Calculations on the (112) surface of Sb(BF4)F4 (Cmcm) with r2SCAN+rVV10 yield a surface energy of 0.13 J/m².

Calculations on the (211) surface of Al4BiSb3 (I-42m) with DFT-r2SCAN yield a surface energy of 0.67 J/m².

With DFT-r2SCAN, we obtain for the (001) surface of CoCuIn2Sn4 intermetallic (C2/m) (treated as non-magnetic) a surface energy of 0.63 J/m².

Calculations on the (10-11) surface of barium tin oxide Ba4SnO6 (R-3c) with DFT-r2SCAN yield a surface energy of 0.86 J/m².